DFT results

With r2SCAN meta-GGA, we obtain for monoclinic SrMgIn11 (space group C2/m, monoclinic) an electrons per atom (filled shells, In 5s) of 1.3, a band centre from the Fermi level (filled shells, In 5s) of -4.87 eV, an electrons per atom (filled shells, In 5p) of 2.0 and a band centre from the Fermi level (filled shells, In 5p) of -3.34 eV.
Calculations on β-disilver selenide with r2SCAN meta-GGA yield an electrons per atom (filled shells, Ag 4d) of 9.8, a band centre from the Fermi level (filled shells, Ag 4d) of -3.92 eV, an electrons per atom (filled shells, Se 4p) of 4.9 and a band centre from the Fermi level (filled shells, Se 4p) of -3.00 eV.
Calculations on Mg5Au2 (space group Ibam) with r2SCAN meta-GGA yield an electrons per atom (filled shells, Au 5d) of 9.8 and a band centre from the Fermi level (filled shells, Au 5d) of -5.20 eV.
Calculations on tetragonal Sc8Mo (space group I4/mmm, tetragonal) with r2SCAN meta-GGA yield an electrons per atom (filled shells, Sc 3d) of 1.9, a band centre from the Fermi level (filled shells, Sc 3d) of -1.04 eV, an electrons per atom (filled shells, Mo 4d) of 5.6 and a band centre from the Fermi level (filled shells, Mo 4d) of -1.45 eV.
Calculations on La2Pd4GaGe3 (space group P-4m2) with r2SCAN meta-GGA yield an electrons per atom (filled shells, Ga 4s) of 1.2, a band centre from the Fermi level (filled shells, Ga 4s) of -6.45 eV, an electrons per atom (filled shells, Ga 4p) of 2.0, a band centre from the Fermi level (filled shells, Ga 4p) of -2.85 eV, an electrons per atom (filled shells, Ge 4s) of 1.4 and a band centre from the Fermi level (filled shells, Ge 4s) of -8.87 eV.
With r2SCAN meta-GGA, we obtain for La4ZnIn (space group C2/m) an electrons per atom (filled shells, In 5s) of 1.2, a band centre from the Fermi level (filled shells, In 5s) of -5.40 eV, an electrons per atom (filled shells, In 5p) of 2.0 and a band centre from the Fermi level (filled shells, In 5p) of -1.46 eV.
With r2SCAN+rVV10, we obtain for monoclinic TlAgAcCl5 (space group C2/c, monoclinic) an electrons per atom (filled shells, Tl 6s) of 1.9, a band centre from the valence band top (filled shells, Tl 6s) of -3.27 eV, an electrons per atom (filled shells, Tl 6p) of 0.7, an electrons per atom (filled shells, Ag 4d) of 9.9, a band centre from the valence band top (filled shells, Ag 4d) of -1.72 eV and an electrons per atom (filled shells, Ac 6d) of 1.5.
Calculations on rhombohedral Pd2PtAu (space group R-3m, rhombohedral) with r2SCAN meta-GGA yield an electrons per atom (filled shells, Pd 4d) of 9.3, a band centre from the Fermi level (filled shells, Pd 4d) of -2.39 eV, an electrons per atom (filled shells, Pt 5d) of 8.9, a band centre from the Fermi level (filled shells, Pt 5d) of -3.10 eV, an electrons per atom (filled shells, Au 5d) of 9.7 and a band centre from the Fermi level (filled shells, Au 5d) of -4.17 eV.